Calculated properties

When the (100) surface of V-Mo compound VMo4 (C2/m) (12.6 Å thick layer) is calculated with WC, the density of states within about 0.2 eV of the Fermi energy is 0.727 states/eV per atom.
When a neutral H interstitial in Ca2Ni4AlSi3 (P-4m2) (30-atom cell) is calculated with r2SCAN meta-GGA, the density of states within about 0.4 eV of the Fermi energy is 0.556 states/eV per atom.
We ran DFT (PBEsol) on Zr substituting for Hf (site 2 of 2) in SrHf3As4 (P63/mmc) (1 in 18) and found that its density of states within about 0.4 eV of the Fermi energy is 0.353 states/eV per atom.
We ran DFT-LDA on VPtSe3Te (Pm) and found that its magnetic moment is 0.14 μB per atom.
We ran HSE06 hybrid DFT on v_Se^{×} (site 1 of 3) in a sheet of HfZrSSe3 (calculated in a cell of 48 atoms) (remark: doubtful) and found that its ionization potential (IP) is 4.89 eV.
When v_Ti^{×} in titanium niobium germanide (Ti2NbGe2) (P4/mbm) (calculated in a cell of 40 atoms) is calculated with r2SCAN meta-GGA, the density of states within about 0.4 eV of the Fermi energy is 0.553 states/eV per atom.
We ran r2SCAN meta-GGA on Sn_Ti in Ti-Ag compound Ti2Ag (I4/mmm) (1 in every 18 substituted) and found that its energy of substitution is -0.32 eV.
When Br_O in iron sesquioxide (Fe2O3) (R-3c) (1 in every 24 substituted) is calculated with r2SCAN meta-GGA, the a-axis lattice constant is 5.037 Å, the lattice parameter c is 13.72 Å, the average nearest-neighbor distance at the 4-coordinate dopant site is 2.287 Å and the volumetric strain based on volume per atom is 16.07 %.